DFT results

[r²SCAN+U] nickel(II) molybdate (NiMoO4) (Cmcm, #63), (011) face, top layer 3 O, then O: height of occupied surface states above the valence-band maximum (VBM) = 0.40 eV, unoccupied surface-state position below the conduction band edge = 0.36 eV, average surface stress (fxx + fyy)/2 (positive in tension) = 0.0 N/m